Computed values

compound	system	method	remark	bond length O-Si [Å]	bond length O-Ta (to the adsorbate) [Å]
amorphous SiO2 with 4.1 OH per nm²	surface O atom (bonded to Si, and to Ta of the adsorbate; 0.4 Å below the adsorbate-free surface's top heavy atom) beside reacted Ta(NMe2)5 (turned into C10H31N5Ta (with H from the slab, on O)), coverage 0.69 per nm²	r2SCAN+rVV10	one small patch, and a learned potential made the glass; the surface is metastable, as it has a lower form; other products may be lower	1.59	2.03